Simulation summary

According to r²SCAN with HSE06 band edges, a Ba vacancy (VBa) in BaAl(BO₃)F₂ [No. 190] has a zero-phonon line energy E_ZPL for capture of an electron by the defect with charge -1 of 6.03 eV, a reorganization energy for electron capture by the q = -1 defect of 1.61 eV, a mean phonon energy of the q → q − 1 electron-capture transition with q = -1 of 94 meV, a S (Huang–Rhys, lower bound) for e⁻ capture at q = -1 of 17.2, a classical activation energy for non-radiative electron capture by a centre of charge -1 of 3.02 eV and a luminescence band maximum for radiative capture of an electron by the defect with charge -1 of 4.41 eV.